Relaxed structures from a DFT study of interstitial V at the Lomer edge dislocation in Si (Fd-3m)

They can include metastable forms and reference structures, such as a clean host or a free molecule. Learned potentials proposed many of the starting structures, and made any amorphous part.

The defect in the dipole's cell (Si560V, charge +1, net moment 4 μB), relaxed in r2SCAN:
561
Lattice="19.118 -19.3038 -1.9265 19.1181 19.3038 1.9234 0 0 15.3992" pbc="T T T"
Si 19.309 -17.115 -0.07
Si 17.545 -15.653 -0.097
Si 33.272 -4.852 -0.073
Si 21.3 -15.781 -0.029
Si 15.913 -11.651 -0.005
Si 19.659 -11.686 -0.011
Si 23.486 -11.707 -0.009
Si 12.151 -11.554 -0.001
Si 25.463 -10.359 -0.007
Si 10.213 -10.291 0
Si 14.062 -10.273 -0.002
Si 17.798 -10.287 -0.005
Si 21.578 -10.306 -0.007
Si 8.265 -6.463 0.002
Si 12.109 -6.457 0
Si 15.823 -6.29 -0.001
Si 19.532 -6.175 -0.004
Si 23.398 -6.153 -0.006
Si 27.331 -6.058 -0.017
Si 31.221 -6.106 -0.034
Si 10.184 -5.226 0
Si 6.478 -5.01 0.003
Si 13.891 -5.007 0
Si 17.577 -4.799 -0.003
Si 21.398 -4.792 -0.004
Si 25.289 -4.736 -0.008
Si 29.283 -4.615 -0.029
Si 8.995 -1.236 -0.002
Si 11.378 -1.235 -0.001
Si 5.4 -0.756 -0.001
Si 14.981 -0.756 -0.002
Si 1.523 -0.683 -0.002
Si 18.86 -0.7 -0.002
Si 22.741 -0.66 -0.003
Si 35.882 -0.68 0.015
Si 31.969 -0.566 0.022
Si 26.689 -0.543 -0.004
Si 33.316 -3.512 1.839
Si 18.797 -18.254 1.923
Si 17.653 -14.41 1.922
Si 21.437 -14.442 1.922
Si 23.43 -13.099 1.922
Si 15.865 -12.959 1.923
Si 19.585 -13.038 1.922
Si 10.203 -9.007 1.924
Si 14.054 -8.99 1.923
Si 17.79 -8.957 1.923
Si 29.299 -8.953 1.918
Si 21.564 -8.924 1.921
Si 25.45 -8.93 1.92
Si 8.266 -7.742 1.925
Si 12.126 -7.732 1.924
Si 15.896 -7.602 1.923
Si 19.634 -7.538 1.922
Si 23.48 -7.549 1.92
Si 27.373 -7.493 1.917
Si 10.173 -3.98 1.925
Si 6.551 -3.704 1.927
Si 13.794 -3.706 1.925
Si 17.387 -3.445 1.922
Si 21.217 -3.424 1.922
Si 25.158 -3.344 1.919
Si 29.249 -3.178 1.895
Si 8.481 -2.464 1.923
Si 11.865 -2.467 1.927
Si 4.946 -2.078 1.926
Si 15.397 -2.088 1.923
Si 35.285 -2.095 1.869
Si 19.201 -2.044 1.923
Si 23.062 -2.016 1.921
Si 31.457 -2.032 1.858
Si 27.052 -1.909 1.914
Si 7.947 1.901 1.923
Si 12.459 1.897 1.924
Si 16.47 2.024 1.923
Si 3.967 2.053 1.911
Si 20.341 2.057 1.924
Si 24.153 2.098 1.926
Si 34.807 2.205 1.864
Si 31.112 2.42 1.938
Si 10.205 3.108 1.925
Si 14.359 3.339 1.924
Si 6.069 3.361 1.922
Si 18.317 3.435 1.924
Si 22.157 3.459 1.924
Si 25.773 3.7 1.937
Si 29.414 3.952 1.941
Si 8.261 7.478 1.92
Si 12.135 7.469 1.922
Si 16.049 7.56 1.923
Si 19.896 7.56 1.925
Si 23.629 7.627 1.926
Si 27.403 7.745 1.926
Si 10.195 8.909 1.918
Si 14.062 8.915 1.921
Si 17.966 8.948 1.924
Si 21.733 8.991 1.928
Si 25.474 9.011 1.925
Si 23.658 13.021 1.934
Si 16.08 13.09 1.905
Si 19.952 13.13 1.936
Si 18.054 14.492 1.889
Si 21.894 14.522 1.938
Si 27.711 2.449 1.951
Si 33.039 3.67 1.971
Si 12.151 -11.554 3.847
Si 25.463 -10.358 3.849
Si 10.213 -10.291 3.848
Si 14.062 -10.274 3.847
Si 21.578 -10.305 3.849
Si 8.266 -6.464 3.848
Si 12.108 -6.457 3.848
Si 15.823 -6.291 3.848
Si 19.531 -6.175 3.848
Si 23.397 -6.154 3.847
Si 27.332 -6.054 3.847
Si 31.224 -6.091 3.847
Si 10.183 -5.226 3.848
Si 6.479 -5.012 3.848
Si 13.891 -5.008 3.848
Si 17.577 -4.799 3.847
Si 21.397 -4.792 3.847
Si 33.263 -4.804 3.847
Si 25.287 -4.736 3.847
Si 29.283 -4.606 3.847
Si 8.979 -1.232 3.848
Si 11.367 -1.228 3.849
Si 34.49 -0.978 3.846
Si 31.981 -0.891 3.846
Si 14.98 -0.755 3.847
Si 5.36 -0.744 3.849
Si 18.864 -0.7 3.847
Si 22.753 -0.662 3.847
Si 1.415 -0.587 3.849
Si 26.718 -0.554 3.846
Si 12.843 0.548 3.848
Si 7.522 0.561 3.849
Si 3.572 0.733 3.849
Si 16.796 0.672 3.848
Si 20.683 0.713 3.847
Si 24.574 0.761 3.847
Si 30.713 1.118 3.846
Si 35.458 1.096 3.846
Si 28.266 1.17 3.845
Si 10.204 4.569 3.848
Si 14.233 4.736 3.848
Si 6.186 4.756 3.848
Si 18.134 4.805 3.848
Si 21.957 4.815 3.848
Si 25.644 5.019 3.847
Si 33.071 5.036 3.846
Si 29.361 5.226 3.847
Si 8.246 6.037 3.848
Si 12.167 6.026 3.848
Si 16.127 6.16 3.848
Si 19.999 6.192 3.848
Si 23.71 6.308 3.848
Si 27.431 6.461 3.847
Si 31.272 6.473 3.846
Si 14.049 10.348 3.847
Si 17.955 10.34 3.85
Si 25.46 10.301 3.848
Si 16.028 11.712 3.846
Si 23.611 11.692 3.849
Si 12.111 11.782 3.84
Si 18.163 15.875 3.812
Si 19.309 -17.114 3.916
Si 21.3 -15.78 3.874
Si 17.545 -15.652 3.941
Si 15.913 -11.651 3.851
Si 19.66 -11.686 3.855
Si 23.486 -11.707 3.851
Si 17.799 -10.287 3.851
Si 21.72 10.335 3.852
Si 19.863 11.755 3.855
Si 22.048 15.892 3.872
Si 20.216 17.31 3.858
Si 27.712 2.447 5.741
Si 33.039 3.669 5.721
Si 18.845 -18.562 5.756
Si 21.439 -14.436 5.802
Si 23.431 -13.097 5.785
Si 15.842 -12.955 5.781
Si 19.602 -13.014 5.806
Si 10.201 -9.008 5.771
Si 14.053 -8.99 5.772
Si 17.789 -8.955 5.776
Si 29.299 -8.952 5.776
Si 21.563 -8.924 5.776
Si 25.45 -8.929 5.776
Si 8.265 -7.742 5.772
Si 12.125 -7.733 5.772
Si 15.894 -7.601 5.774
Si 19.633 -7.537 5.774
Si 23.48 -7.549 5.774
Si 27.373 -7.492 5.777
Si 10.172 -3.98 5.772
Si 6.552 -3.706 5.772
Si 13.793 -3.706 5.771
Si 17.387 -3.444 5.772
Si 21.217 -3.423 5.772
Si 25.159 -3.341 5.773
Si 29.25 -3.176 5.798
Si 8.48 -2.464 5.773
Si 11.865 -2.467 5.771
Si 4.947 -2.08 5.772
Si 15.397 -2.088 5.772
Si 35.286 -2.096 5.824
Si 19.201 -2.043 5.772
Si 23.063 -2.015 5.773
Si 31.458 -2.031 5.835
Si 27.053 -1.907 5.778
Si 7.948 1.902 5.774
Si 12.459 1.898 5.773
Si 16.469 2.025 5.772
Si 3.968 2.055 5.786
Si 20.34 2.057 5.771
Si 24.152 2.097 5.769
Si 34.807 2.204 5.828
Si 31.112 2.419 5.755
Si 10.205 3.109 5.773
Si 14.359 3.341 5.773
Si 6.07 3.363 5.775
Si 18.316 3.435 5.772
Si 22.156 3.459 5.771
Si 25.774 3.699 5.756
Si 29.415 3.951 5.751
Si 8.261 7.479 5.774
Si 12.134 7.47 5.773
Si 16.047 7.56 5.773
Si 19.895 7.56 5.772
Si 23.629 7.626 5.77
Si 27.403 7.744 5.768
Si 10.195 8.911 5.774
Si 14.061 8.917 5.773
Si 17.965 8.947 5.773
Si 21.733 8.989 5.772
Si 25.473 9.01 5.77
Si 23.667 13.01 5.772
Si 16.063 13.118 5.773
Si 19.952 13.144 5.773
Si 18.048 14.509 5.773
Si 21.906 14.506 5.773
V 18.138 17.505 5.774
Si 17.662 -14.353 5.851
Si 33.316 -3.512 5.854
Si 19.199 -17.229 7.695
Si 17.409 -15.803 7.7
Si 21.224 -15.846 7.697
Si 19.663 -11.673 7.724
Si 23.486 -11.705 7.708
Si 12.151 -11.569 7.684
Si 15.896 -11.646 7.704
Si 25.464 -10.357 7.704
Si 10.215 -10.3 7.689
Si 14.05 -10.269 7.7
Si 17.791 -10.289 7.701
Si 21.582 -10.297 7.711
Si 8.266 -6.468 7.698
Si 12.106 -6.456 7.695
Si 15.821 -6.288 7.697
Si 19.531 -6.171 7.697
Si 23.4 -6.147 7.697
Si 27.333 -6.056 7.709
Si 31.222 -6.105 7.727
Si 10.182 -5.226 7.696
Si 6.479 -5.014 7.696
Si 13.889 -5.006 7.696
Si 17.576 -4.797 7.697
Si 21.398 -4.789 7.698
Si 25.291 -4.732 7.7
Si 29.284 -4.614 7.721
Si 8.995 -1.236 7.698
Si 11.378 -1.234 7.697
Si 5.4 -0.756 7.698
Si 14.981 -0.756 7.697
Si 1.523 -0.682 7.699
Si 18.86 -0.7 7.697
Si 22.741 -0.66 7.697
Si 35.881 -0.679 7.677
Si 31.969 -0.566 7.671
Si 26.689 -0.543 7.698
Si 12.845 0.548 7.697
Si 7.539 0.552 7.697
Si 3.601 0.685 7.696
Si 16.794 0.673 7.697
Si 20.676 0.715 7.697
Si 24.556 0.767 7.698
Si 34.13 0.796 7.667
Si 28.157 1.241 7.693
Si 30.539 1.238 7.697
Si 10.202 4.568 7.699
Si 14.232 4.736 7.698
Si 6.184 4.754 7.704
Si 18.133 4.805 7.697
Si 21.957 4.815 7.695
Si 25.649 5.01 7.682
Si 33.075 4.992 7.663
Si 29.362 5.213 7.676
Si 8.245 6.035 7.701
Si 12.166 6.025 7.698
Si 16.126 6.16 7.698
Si 19.999 6.192 7.696
Si 23.714 6.303 7.689
Si 31.283 6.449 7.678
Si 27.435 6.455 7.685
Si 14.049 10.348 7.699
Si 17.955 10.339 7.696
Si 21.72 10.334 7.692
Si 25.46 10.299 7.695
Si 16.028 11.712 7.7
Si 23.611 11.691 7.695
Si 12.111 11.782 7.707
Si 19.863 11.754 7.691
Si 18.164 15.874 7.734
Si 22.048 15.891 7.674
Si 20.217 17.309 7.687
Si 33.273 -4.852 7.766
Si 18.843 -18.577 9.622
Si 17.595 -14.453 9.622
Si 21.401 -14.477 9.621
Si 19.55 -13.073 9.622
Si 23.405 -13.122 9.621
Si 15.836 -12.967 9.623
Si 10.206 -9.022 9.621
Si 14.044 -8.984 9.622
Si 17.783 -8.952 9.622
Si 29.299 -8.957 9.633
Si 21.572 -8.905 9.622
Si 25.454 -8.925 9.626
Si 8.271 -7.751 9.621
Si 12.118 -7.729 9.622
Si 15.889 -7.598 9.622
Si 19.631 -7.535 9.622
Si 23.488 -7.538 9.623
Si 27.377 -7.492 9.631
Si 10.189 -3.984 9.623
Si 6.578 -3.715 9.623
Si 13.802 -3.707 9.622
Si 17.391 -3.443 9.622
Si 21.223 -3.42 9.622
Si 33.448 -3.368 9.624
Si 25.173 -3.333 9.622
Si 29.314 -3.118 9.622
Si 8.499 -2.469 9.623
Si 11.877 -2.468 9.622
Si 4.98 -2.091 9.623
Si 15.402 -2.087 9.622
Si 19.205 -2.041 9.622
Si 23.068 -2.011 9.622
Si 35.552 -2.024 9.619
Si 27.071 -1.892 9.623
Si 31.577 -1.899 9.617
Si 7.938 1.899 9.623
Si 12.455 1.896 9.623
Si 3.938 2.034 9.624
Si 16.464 2.024 9.622
Si 20.328 2.058 9.621
Si 24.129 2.102 9.621
Si 34.543 2.118 9.613
Si 27.65 2.479 9.616
Si 31.032 2.475 9.621
Si 10.198 3.107 9.622
Si 6.046 3.349 9.623
Si 14.355 3.339 9.622
Si 18.308 3.436 9.622
Si 22.14 3.461 9.622
Si 25.727 3.724 9.619
Si 32.945 3.734 9.617
Si 29.341 3.99 9.618
Si 8.26 7.478 9.627
Si 12.135 7.469 9.624
Si 16.049 7.56 9.623
Si 19.896 7.56 9.62
Si 23.631 7.622 9.614
Si 27.403 7.737 9.612
Si 10.195 8.909 9.628
Si 14.062 8.915 9.625
Si 17.966 8.947 9.622
Si 21.735 8.988 9.615
Si 25.476 9.006 9.616
Si 23.659 13.018 9.611
Si 16.081 13.09 9.641
Si 19.953 13.129 9.611
Si 21.896 14.52 9.608
Si 18.054 14.49 9.657
Si 19.199 -17.229 11.549
Si 17.409 -15.803 11.544
Si 21.224 -15.846 11.546
Si 19.661 -11.674 11.52
Si 23.482 -11.708 11.535
Si 15.895 -11.646 11.541
Si 25.459 -10.364 11.541
Si 14.049 -10.268 11.544
Si 17.789 -10.289 11.544
Si 21.58 -10.299 11.532
Si 8.275 -6.472 11.546
Si 12.112 -6.458 11.549
Si 15.825 -6.288 11.547
Si 19.534 -6.171 11.546
Si 23.407 -6.144 11.548
Si 31.266 -6.058 11.546
Si 27.354 -6.036 11.547
Si 10.189 -5.228 11.549
Si 6.49 -5.02 11.547
Si 13.894 -5.007 11.548
Si 17.579 -4.797 11.547
Si 21.402 -4.789 11.546
Si 33.33 -4.762 11.546
Si 25.3 -4.727 11.547
Si 29.317 -4.578 11.547
Si 8.999 -1.237 11.547
Si 11.382 -1.236 11.548
Si 5.405 -0.758 11.548
Si 14.981 -0.756 11.547
Si 1.532 -0.694 11.548
Si 18.859 -0.7 11.547
Si 22.738 -0.659 11.547
Si 35.898 -0.662 11.546
Si 26.684 -0.54 11.547
Si 31.977 -0.547 11.546
Si 7.541 0.55 11.548
Si 12.845 0.548 11.547
Si 3.6 0.678 11.548
Si 16.794 0.673 11.547
Si 20.673 0.716 11.547
Si 24.549 0.77 11.547
Si 34.108 0.783 11.546
Si 28.143 1.249 11.546
Si 30.525 1.245 11.547
Si 10.197 4.565 11.547
Si 6.17 4.744 11.547
Si 14.229 4.734 11.547
Si 18.13 4.805 11.547
Si 21.95 4.817 11.547
Si 25.628 5.027 11.547
Si 33.037 5.035 11.546
Si 29.335 5.237 11.547
Si 8.234 6.026 11.547
Si 12.163 6.021 11.547
Si 16.124 6.158 11.547
Si 19.996 6.193 11.546
Si 23.698 6.317 11.547
Si 27.412 6.474 11.548
Si 31.251 6.479 11.546
Si 21.728 10.327 11.54
Si 25.462 10.296 11.542
Si 19.872 11.747 11.542
Si 23.614 11.692 11.538
Si 22.107 15.856 11.546
Si 20.298 17.263 11.545
Si 12.149 -11.567 11.561
Si 10.213 -10.298 11.556
Si 14.053 10.342 11.554
Si 17.966 10.33 11.552
Si 16.039 11.697 11.563
Si 12.111 11.773 11.569
Si 18.28 15.881 11.561
Si 17.661 -14.354 13.392
Si 21.437 -14.438 13.442
Si 19.601 -13.015 13.438
Si 18.845 -18.562 13.489
Si 23.429 -13.1 13.458
Si 15.841 -12.954 13.464
Si 10.2 -9.006 13.475
Si 14.053 -8.99 13.473
Si 17.788 -8.955 13.469
Si 29.297 -8.959 13.458
Si 21.562 -8.924 13.466
Si 25.449 -8.932 13.463
Si 8.265 -7.74 13.476
Si 12.125 -7.732 13.474
Si 15.894 -7.6 13.472
Si 19.634 -7.537 13.469
Si 23.48 -7.55 13.467
Si 27.373 -7.497 13.46
Si 10.188 -3.983 13.474
Si 6.578 -3.716 13.472
Si 13.802 -3.708 13.473
Si 17.391 -3.444 13.472
Si 21.223 -3.421 13.472
Si 33.448 -3.368 13.469
Si 25.173 -3.333 13.471
Si 29.314 -3.118 13.471
Si 8.499 -2.469 13.472
Si 11.877 -2.468 13.474
Si 4.98 -2.092 13.474
Si 15.402 -2.087 13.472
Si 19.205 -2.042 13.472
Si 23.068 -2.011 13.471
Si 35.552 -2.024 13.472
Si 27.071 -1.892 13.47
Si 31.577 -1.899 13.476
Si 7.938 1.899 13.472
Si 12.455 1.896 13.473
Si 3.938 2.034 13.472
Si 16.464 2.024 13.472
Si 20.328 2.058 13.473
Si 24.128 2.102 13.473
Si 34.543 2.118 13.478
Si 27.649 2.479 13.476
Si 31.032 2.475 13.472
Si 10.198 3.106 13.473
Si 6.046 3.349 13.472
Si 14.355 3.339 13.473
Si 18.308 3.437 13.473
Si 22.14 3.462 13.473
Si 25.726 3.725 13.475
Si 32.945 3.734 13.476
Si 29.341 3.99 13.475
Si 8.254 7.469 13.47
Si 12.133 7.463 13.472
Si 16.051 7.555 13.473
Si 19.901 7.556 13.473
Si 23.63 7.627 13.477
Si 27.399 7.743 13.481
Si 10.188 8.894 13.472
Si 14.062 8.906 13.473
Si 17.972 8.938 13.473
Si 21.734 8.993 13.475
Si 25.471 9.016 13.477
Si 23.679 13 13.471
Si 16.105 13.118 13.473
Si 19.974 13.111 13.472
Si 18.101 14.487 13.472
Si 21.923 14.494 13.471
Si 12.845 0.548 15.398
Si 7.539 0.553 15.399
Si 3.601 0.685 15.4
Si 16.794 0.672 15.397
Si 20.676 0.715 15.397
Si 24.555 0.767 15.396
Si 34.13 0.795 15.424
Si 28.157 1.241 15.4
Si 30.539 1.237 15.397
Si 10.202 4.565 15.398
Si 14.232 4.734 15.398
Si 6.181 4.751 15.392
Si 18.134 4.805 15.399
Si 21.958 4.816 15.4
Si 25.648 5.013 15.411
Si 33.074 4.993 15.428
Si 29.36 5.215 15.416
Si 8.242 6.03 15.396
Si 12.166 6.021 15.398
Si 16.127 6.157 15.399
Si 20.001 6.192 15.4
Si 23.712 6.307 15.404
Si 31.282 6.45 15.413
Si 27.434 6.459 15.407
Si 14.052 10.342 15.391
Si 17.964 10.331 15.394
Si 21.724 10.332 15.404
Si 25.457 10.304 15.403
Si 16.037 11.697 15.383
Si 23.609 11.698 15.406
Si 12.11 11.772 15.376
Si 19.869 11.75 15.403
Si 18.28 15.881 15.383
Si 22.107 15.856 15.398
Si 20.298 17.263 15.398
